crystal & system & method & remark & solute segregation energy to the energetically preferred site from a substitutional site in bulk NiSi (negative if bound) [eV] \\
\hline
copper substituted for silicon at the (110) twin boundary in MnP-structured NiSi & one segregated atom for every 0.68 nm² of boundary & r2SCAN meta-GGA & not checked against measurements & -0.66 \\